Calculated properties

crystal & space group & case & theory & remark & result \\
\hline
4H-SiC & P63mc & As on Si's site next to a vacancy of C, 4H polytype, charge +2, spin 1/2, on the hexagonal site of C and the hexagonal site of Si, about C3v symmetry, nucleus: Si with 4 C at 1.87 to 1.90 Å, 3.15 Å from the atom with the most spin, mean of 3 alike & DD-PBE0 on HSE06 geometries & the isotropic part lacks core polarization & isotropic HFCC of ²⁹Si -10.6 MHz; A$_{dip}$(²⁹Si) (A∥ = A$_{iso}$ + 2A_dip) -1.96 MHz \\
pseudomorphic Au on Nb(100) & - & - & DFT (PBEsol) & the same calculation in r2SCAN+rVV10 missed its lab check on wetting & incremental formation energy per atom of layer 1 vs. unstrained bulk metal (negative values indicate wetting) -1.03 eV; film growth energy per atom for monolayer 2, referenced to the relaxed bulk metal -0.19 eV; film growth energy per atom for monolayer 3, referenced to the relaxed bulk metal 0.11 eV; Δγ = (E$_{ML}$/sub − E$_{sub}$ − N E$_{bulk}$)/A -1.54 J m-2; average energy per atom to desorb the whole first monolayer as free atoms 4.76 eV; energy of the substrate-capped first monolayer relative to the uncapped overlayer, per film atom 1.47 eV \\
thermal ALD of Mo on Mo(110) from Mo(CO)6, then O2, then H2 & - & doses: 10 Pa for 2 s then 100 Pa for 10 s then 100 Pa for 10 s, with 5 s purges & a mean-field microkinetic model on r2SCAN+rVV10//rev-vdW-DF2 (worse than guessing on published processes) & this model missed its lab check; the model has no sink for the precursor's carbon, so any that stays limits growth; saturation is unsure, as dense layers rebuild the surface; unlimited, CVD-like growth from an endless supply of gas, with solid MoC favoured & net growth per cycle of molybdenum at a deposition temperature of 300 °C 2300 atoms/nm² \\
interstitial O$_{2}$ in low-density a-InGaZnO$_{4}$ (5.24 g/cm³) & - & void-adjacent site where it sits as triplet O$_{2}$ in charge state 0, neither O bonded to a metal, E$_{F}$ at the CBM, relative to O$_{2}$ gas & HSE06 (relaxed in HSE06) & a learned potential made the glass; not checked against measurements, and a related check on crystals missed; without dispersion; one site in one model & E^f (q = 0) 0.17 eV; E^f (q = -1) -0.29 eV; E^f (q = -2) -0.61 eV \\
GaN (P63mc) with Ge on 2.78% of the N sites (1.2×10²¹ cm⁻³) & - & periodic array of neutral dopants, at the undoped r2SCAN lattice, no spin-orbit coupling & LAK on r2SCAN geometries & not checked against measurements; the valence band edge is ill-defined & theoretical mean energy of the second-lowest majority-spin impurity band in the gap (above the valence band edge) 0.82 eV; theoretical bottom of the second-lowest majority-spin impurity band in the gap (above the valence band edge) 0.71 eV; theoretical top of the second-lowest majority-spin impurity band in the gap (above the valence band edge) 1.07 eV; filling of the second-lowest majority-spin impurity band in the gap 100 %; share on Ge of the second-lowest majority-spin impurity band in the gap 29 %; 2nd-lowest majority-spin in-gap IB weight on Ge's neighbors 23 % \\
MeOH adsorbed on bare cubic TaN(100), distorted & - & adsorbed as the whole molecule, 0.65 per square nanometre & vdW-DF2 & the thin slab distorts; the surface is metastable, as it has a lower form & shortest adsorbate–surface O–Ta distance 2.30 Å \\
Ge–H oxidation reaction between the germanium model cluster GeH(GeH$_{3}$)$_{2}$-H and HOCl in water & - & etchant conc. 1 M, single-step oxidation, 3 added explicit H₂O & LC-ωPBE-D3(BJ)/SMD//B3LYP-D4 & this method missed its lab check; the change with temperature is unreliable; B3LYP-D4 and ωB97M-V disagree, so the saddle may be misplaced; ωB97M-V's barriers for Ge and SiGe are far above those from measured etch rates & decadic logarithm of the Eyring–Polanyi rate per bond in s⁻¹ at 80 °C with etchant at 1 mol dm⁻³ -10.2 \\
clean (0001) facet of Ru & - & reaction [C2H3O2]* + Ru(EtCp)2 → EtCp* + [C2H3O2]Ru(EtCp)* (Ru(EtCp)2 = bis(ethylcyclopentadienyl)ruthenium) at a full inhibitor layer of acetic acid (bound by AcOH → C2H3O2* + ½ H2; 7.6 per nm²), less one molecule per cell,, 10 Pa gas pressure, 1.57 nm² cell & transition-state theory on r2SCAN+rVV10 & not checked against measurements; from a constrained structure, not a true saddle; with estimated vibrations & log10 of the first-order pre-exponential factor for reaction of the adsorbed species in s⁻¹ at 250 °C 12.8; log10 of the first-order rate constant for reaction of the adsorbed species, in s⁻¹, at 250 °C -28.9 \\
adjacent S vacancies in the same plane of free-standing monolayer 1T-PtS$_{2}$ & - & - & r2SCAN+rVV10 + spin-orbit coupling & an unsure charge correction; such values missed their lab check & ε(2+/+) − E$_{v}$ -0.62 eV; E$_{c}$ − ε(2+/+) 2.64 eV; vacuum-aligned ε(+2/+1) -7.22 eV \\
trigonal Ta$_{2}$N & P$\bar{3}$1m & F$_\text{i}$ diffusion, parallel to the (001) plane, where diffusion is fastest, p(F$_{2}$) = 1 bar, dilute limit, compound formation neglected & r2SCAN+rVV10 + harmonic transition-state theory on rescaled r2SCAN geometries and vibrations & not checked against measurements; reaching this path from the most stable site may cost more; beyond the dilute limit, so only a formal value & log10 P (permeability in atoms/m/s, T = 100 °C) 11.3; log10 P (permeability in atoms/m/s, T = 400 °C) 14.1 \\
amorphous GaZnO_x (Ga/Zn = 5/1) & - & O atom (bonded to 3 Ga at 1.88 to 1.99 Å), no defects, quench #2 & LAK on r2SCAN geometries & such values missed their lab check; a learned potential made the glass & nuclear quadrupole coupling constant C_Q of ¹⁷O 4.55 MHz \\
gas-phase dissociative electron attachment e⁻ + In(CH2Ph)Cl2 → InCl2⁻ + CH2Ph & - & - & PBE0-D3(BJ)//ωB97X-D3(BJ) & not checked against measurements & reaction threshold energy from thermochemistry at 0 K -1.17 eV \\
Ti-substituted R3m InGaZnO$_{4}$ (Ga-site fraction 4%, dopant density 4.9×10²⁰ cm⁻³) & - & gallium and zinc occupying different crystal layers, neutral dopant superlattice, r2SCAN cell parameters of the undoped host, SOC excluded & TASK on r2SCAN geometries & not checked against measurements & Fermi level position above the CBM (pristine host, same electron density, compensating jellium) 0.718 eV \\
decomposition of adsorbed Zn(C$_{2}$H$_{5}$)F to adsorbed ZnF and adsorbed C$_{2}$H$_{5}$ on the Ir(111) surface & - & - & harmonic transition-state theory on r2SCAN+rVV10//rev-vdW-DF2 & the same calculation in rev-vdW-DF2 missed its lab check on barriers & log10 of the forward rate constant in s⁻¹ at 200 °C 9.9; log10 of the forward rate constant in s⁻¹ at 300 °C 10.3; log10 of the forward rate constant in s⁻¹ at 400 °C 10.5; common logarithm of the rate constant of the back reaction in s⁻¹ per site, at 300 °C and unit coverages 3.7; log10 of the fraction of gas-phase collisions with the surface that lead to reaction at 300 °C 0.0 \\
gas-phase dissociative electron attachment e⁻ + GeCl2(OiPr) → GeCl2 + OiPr⁻ & - & - & ωB97M-V//ωB97X-D3(BJ) & not checked against measurements & reaction threshold energy from thermochemistry at 0 K -0.02 eV \\
amorphous phase of In-Ga-Zn-O with 1:1:2 cation stoichiometry & - & Zn atom (bonded to 4 O; 2.82 Å from the defect) at interstitial H (charge -1; as a hydroxyl; nearest metals In at 2.5 Å, In at 2.6 Å, In at 2.8 Å, Zn at 2.8 Å and Ga at 3.0 Å) & LAK on r2SCAN geometries & such values missed their lab check; a learned potential made the glass; metals trap two of the electrons, and in HSE06 such forms are almost never as stable as charge +1; includes a lasting rearrangement of the glass; the sign means little, as η is near 1 & ⁶⁷Zn quadrupole coupling constant (C_Q) 15.0 MHz \\
a-SiN:H with 20 at.% H (Si$_{44}$N$_{62}$H$_{26}$ model) & - & reaction Si-N + H2O → Si-OH + H-N of one molecule with one Si-N bond, at one 1.79 Å bond picked for a low transition state and for a low product, with the attacked Si bonded to 1 H and 3 N, and the leaving N to 1 H and 2 Si at angles of 109° and 136° to the bond & rev-vdW-DF2 on r2SCAN+rVV10 geometries & not checked against measurements; the glass is a bond-switching model; includes a lasting rearrangement of the glass & E(pre-reaction complex) − E(empty glass) − E(free molecule) -0.63 eV \\
ZnO & P63mc & slip by 1/3[-12-10] on (10-10), between atomic planes 1.89 Å apart, under 3% tensile strain along the plane's normal, counting the work against that constant stress & DFT (r2SCAN) & not checked against measurements & unstable stacking fault energy γ$_{usf}$ with relaxation only normal to the slip plane 1123 mJ/m²; normalized displacement at the GSFE curve maximum, with atoms relaxed only normal to the fault plane 0.5; peak restoring shear stress from the GSFE curve, normal-only relaxation 11.64 GPa \\
gas-phase reaction Al(nacnac)3 → Al(nacnac)2 + nacnac & - & nacnac: N,N'-dimethyl-2,4-pentanediiminato & ωB97M-V//PBE0-D3(BJ) & not checked against measurements; the program warned about an electronic state & reaction enthalpy for bond cleavage at 298 K 362.5 kJ/mol; reaction Gibbs energy, Δ$_{r}$G, at T = 298 K and p = 1 bar 279 kJ/mol; reaction Gibbs energy, Δ$_{r}$G, at T = 500 K and p = 1 bar 225 kJ/mol; reaction Gibbs energy, Δ$_{r}$G, at T = 700 K and p = 1 bar 173 kJ/mol \\
gas-phase dissociative ionization e⁻ + Si(NMe2)(OEt) → Si(OEt) + NMe2⁺ + 2 e⁻ & - & - & B2GP-PLYP-D3(BJ)//ωB97X-D3(BJ) & not checked against measurements; a ground state's spin is unsure; the ion is taken intact, though it has a lower isomer & reaction threshold energy from thermochemistry at 0 K 12.76 eV \\
reaction Sc(cyclo[CCHCHCHCH])* → Sc* + cyclo[CCHCHCHCH]* on Al/Sc-terminated Al3Sc(111) precovered with 10.3 N per nm² & - & lateral cell area: 1.16 nm² & harmonic transition-state theory on rev-vdW-DF2 & this method missed its lab check on clean surfaces' barriers; the surface itself rearranges; the layer rearranges into a higher form than its reference, and a lower one may exist; the barrier may be far too high, as the path may not begin at the reactant's lowest pose; the saddle has no imaginary mode on a rigid slab; may include a further rebuilding of the surface & log10 of the forward rate constant in s⁻¹ at 200 °C 0.0; log10 of the forward rate constant in s⁻¹ at 300 °C 2.2; log10 of the forward rate constant in s⁻¹ at 400 °C 3.8 \\
CaF2-type CoSi$_{2}$ & - & J ⟂ [1$\bar{1}$0] within the (110) surface plane, single crystal, Fuchs-Sondheimer-type diffuse surfaces with p = 0 & r2SCAN + a Boltzmann size-effect model & not checked against measurements; its bulk resistivity comes from a calculation that missed its lab check & electrical resistivity as a 5 nm thin film at 295 K 16.1 μΩ·cm; electrical resistivity as a 10 nm thin film at 295 K 12.6 μΩ·cm; electrical resistivity as a 20 nm thin film at 295 K 10.7 μΩ·cm \\
two-atom system of uncharged Ar and Sr in free space & - & lowest electronic state found, head-on collision, vs. center-of-mass energy & scalar-relativistic PBE0 & not checked against measurements & distance of closest approach r$_{0}$ at E = 1 eV 2.487 Å; distance of closest approach r$_{0}$ at E = 3 eV 2.134 Å; distance of closest approach r$_{0}$ at E = 10 eV 1.778 Å; distance of closest approach r$_{0}$ at E = 30 eV 1.447 Å; distance of closest approach r$_{0}$ at E = 100 eV 1.091 Å; distance of closest approach r$_{0}$ at E = 300 eV 0.808 Å \\
cubic CoAl & Pm$\bar{3}$m & slip by 1/2[1-11] on (110), ε$_{∥}$ = −2% (biaxial, in-plane, tension positive) & RPBE on r2SCAN geometries & not checked against measurements & unstable stacking fault energy γ$_{usf}$ with relaxation only normal to the slip plane 1277 mJ/m²; GSFE at full slip (normal relaxation only) 1164 mJ/m² \\
amorphous InZnO_x (In/Zn = 1/3) & - & O atom (bonded to 3 In and 1 Zn; 2.65 Å from the defect) at interstitial H (charge +1; as a hydroxyl; nearest metals Zn at 2.4 Å, Zn at 2.4 Å, Zn at 2.4 Å, In at 2.5 Å and In at 2.7 Å) & DFT (r2SCAN) & not checked against measurements; a learned potential made the glass; without the cell's charged background, about 0.2 eV higher per unit of positive charge; with the core hole its sign may differ & O 1s binding energy shift in the initial-state approximation, relative to the O mean in the pristine film 0.40 eV; initial-state O 1s core-level binding energy shift relative to the same atom in the defect-free structure 0.10 eV \\
orthorhombic ZrO$_{2}$ & Pca2$_{1}$ & Mg$_\text{Zr}$ & DFT (r2SCAN) & - & Bader charge on Mg for defect charge state q = 0 1.77 e; Bader charge on Mg for defect charge state q = -2 1.78 e \\
amorphous SiO$_{2}$ film on amorphous InGaZnO$_{4}$ & - & Si atom (bonded to 4 O at 1.59 to 1.63 Å; 2.7 Å from the defect's centre; 2.2 Å into the amorphous SiO2 from the interface) at an O vacancy (charge +2; 3.0 Å into the amorphous SiO2 from the interface) in a stack & PBEsol ΔSCF on HSE06 geometries & atoms' shifts narrowly missed their lab check; one small model of the interface; includes a wider rearrangement of the stack; atoms move off their sites; the frozen core made Si's shifts 12% too large in test molecules & final-state (screening) contribution to the Si 2p binding energy shift relative to the same atom in the defect-free structure 0.02 eV \\
model native oxide of Cu: Cu$_{2}$O(100), bridging OH coverage 5.6 per nm² & - & reaction O-H* + HfCl4 → O-HfCl3* + HCl at a full inhibitor layer of acetic acid (bound by AcOH + OH* → C2H3O2* + H2O; 5.6 per nm²), less one molecule per cell,, 10 Pa gas pressure, 1.43 nm² cell & transition-state theory on HSE06-D3(BJ)//r2SCAN+rVV10 & not checked against measurements; an unconfirmed saddle; with estimated vibrations & Arrhenius activation energy at 250 °C, relative to the adsorbed state 1.35 eV; log10 of the first-order rate constant for reaction of the adsorbed species, in s⁻¹, at 250 °C 0.1; log10 of the reaction probability at 250 °C -0.6 \\
gaseous SiClBr2⁺ & - & singlet, cation of: dibromochlorosilyl radical & ωB97X-D3(BJ) & - & stockholder (Hirshfeld) charge on Si 0.53 e; stockholder (Hirshfeld) charge on Cl 0.11 e; per-atom Br Hirshfeld charge 0.18 e \\
gas-phase reaction TaCl → Ta + Cl & - & - & a collision-limit estimate on ωB97M-V//PBE0-D3(BJ) & not checked against measurements; spin-orbit coupling is treated only roughly; a ground state's spin is unsure; the program warned about an electronic state & common logarithm of an upper bound on the high-pressure-limit rate constant in s⁻¹ at 200 °C -29.7; common logarithm of an upper bound on the high-pressure-limit rate constant in s⁻¹ at 300 °C -22.0; common logarithm of an upper bound on the high-pressure-limit rate constant in s⁻¹ at 400 °C -16.5 \\
gaseous [Ag(iPr-amd)]2 & - & iPr-amd: N,N'-diisopropylacetamidinato & PBE0-D3(BJ) & - & d(Ag-N), centre to ligand 2.106 Å; q$_{IAO}$ of the central Ag 0.51 e; QTAIM atomic charge q(Ag) at the central atom 0.47 e; M···M distance (M = central atom) 2.661 Å \\
O vacancy holding two H in amorphous Ga-Zn oxide (Ga:Zn = 1:5) & - & site average & HISS + transition-state theory with r2SCAN prefactors & a learned potential made the glass; not checked against measurements & log₁₀ Γ (Γ in s⁻¹), minimum-barrier H hop between metal sites, charge 0, T = 100 °C 3.2; log₁₀ Γ (Γ in s⁻¹), minimum-barrier H hop between metal sites, charge 0, T = 250 °C 6.1; log₁₀ Γ (Γ in s⁻¹), minimum-barrier H hop between metal sites, charge 0, T = 400 °C 7.7 \\